With OFR2, we obtain for Ti5Cd in P2/m a DOS near EF (about ±0.4 eV) of 1.303 states/eV per atom.
Calculations on orthorhombic ordered Mg0.5Zn1.5Cu in Cmmm, #65 with r2SCAN+SOC yield a DOS near EF (about ±0.4 eV) of 0.274 states/eV per atom.
With AM05, we obtain for LuWO4 in P2/c (at 5 GPa) a DOS near EF (about ±0.4 eV) of 0.443 states/eV per atom.
Calculations on orthorhombic BaIrRhB2 in F222, #22 with optB88-vdW yield a DOS near EF (about ±0.4 eV) of 0.275 states/eV per atom.